Compound & Space group & Case & Theory & Remark & net magnetization [μB/atom] \\
\hline
Fe$_2$GeO & Cmmm & - & DFT (PBE) & - & 1.24 \\
Ni$_3$Co$_3$Al$_2$ & P$\bar{6}$m2 & - & r2SCAN meta-GGA & - & 0.62 \\
AuMnSb & P4/nmm & - & DFT (PBEsol) & - & 1.14 \\
Fe$_4$Co$_3$Ni & P4/mmm & - & DFT (PBE) & - & 2.10 \\
CoCu & Cmmm & P = 10 GPa & DFT-LDA & - & 0.81 \\
SbFeSe3 & R3c & - & DFT (PBEsol) & - & 0.00 \\
LiMn$_2$O$_3$ & C2/c & - & PW91 & not the ground state & 1.35 \\
VAsCl & Amm2 & -3% (100) biaxial strain & PBE+D3(BJ) & - & 0.02 \\
Mn4IrCo6Si6 & Im-3m & - & DFT (PBE) & - & 0.77 \\
CrAu$_7$ & Fm$\bar{3}$m & - & r2SCAN meta-GGA & - & 0.56 \\
MnPtTe$_2$ & P$\bar{3}$m1 & - & SCAN & - & 0.00 \\
Fe$_6$Co$_5$Pt & Pmmm & - & rSCAN & - & 2.29 \\
CsCl-type cobalt monosilicide & - & - & r2SCAN meta-GGA & - & 0.46 \\
α-manganese monotelluride & - & -2% (0001) biaxial strain & DFT (PBE) & - & 0.00 \\
CrMnB$_8$ & P2/m & - & WC & - & 0.06 \\
W$_2$TaReS$_8$ & P$\bar{6}$m2 & - & HSE03 & - & 0.02 \\
VSnS$_2$Se$_2$ & P3m1 & - & rev-vdW-DF2 & - & 0.17 \\
H2NiO2 & P-3m1 & +0.75% biaxial strain in the (0001) plane & vdW-DF-C09 & - & 0.40 \\
chromium disulfide & Fd$\bar{3}$m & starting from the Fd-3m phase & HSE06 hybrid DFT & - & 0.78 \\
Ta9Re4Co & P63/mmc & - & DFT (PBE) & - & 0.00 \\
EuMoB2 & Imma & - & PBE+U & - & 1.75 \\
CuCrHfSe$_4$ & P2/m & uniaxial [001] strain of +2%, laterally clamped & HSE06 hybrid DFT & - & 0.43 \\
SnNiBr$_4$ & - & two-dimensional (2D) nanosheet & DFT (PBE) & - & 0.33 \\
Fe$_9$CoPtPd & Pm & uniaxial [001] strain of +1.6%, laterally clamped & DFT (PBEsol) & - & 2.22 \\